First-principles data

Ti6C5 (P-3m1) was studied in PBEsol, where its ρ_calc equals 4.87 g/cc, its formation energy ΔE_cp relative to the most competing phases equals 71 meV/atom and its N(E_F) equals 0.47 per eV per atom.

Within r2SCAN+rVV10, a (0001)-oriented surface of LiNb2B6 (P6/mmm) is found to have an electron work function of 3.15 eV.

Zn3Te2Se (Cc) was studied in r2SCAN+rVV10, where its cell volume per atom equals 26.1 Å3/atom.

Ca3Sn2O7 (Cmc21) was studied in r²SCAN, where its heat of formation equals -2.61 eV per atom.

Within r²SCAN, a (010)-oriented surface of barium dititanate (Cmcm) is found to have an ionization energy of 5.89 eV.

Y2CTe (R-3m) (temperature: 300) was studied in r²SCAN, where its relative weight of four-phonon processes in the scattering of heat-conducting phonons at 300 K (r2SCAN Boltzmann transport) equals 7.3 % and its phonon mean free path at 50% cumulative lattice thermal conductivity at 300 K (BTE, r2SCAN) equals 16.3 nm.

Measurements on HBr (cubic, Fm-3m) find a density of 2.78 g/cm³ (100 K). hydrogen bromide phase III (Cmc2_1) was studied in optB86b-vdW, where its ρ_calc equals 3.08 g/cc and its formation energy ΔE_cp relative to the most competing phases equals -136 meV/atom.

In experiments on Mn2N (phase not stated), the density is 6.51 g/cm³ (X-ray). zeta-Mn2N (Pbcn) was studied in r²SCAN, where its ρ_calc equals 6.18 g/cc, its formation energy ΔE_cp relative to the most competing phases equals 38 meV/atom, its atomization energy per atom equals 4.20 eV per atom and its N(E_F) equals 0.35 per eV per atom.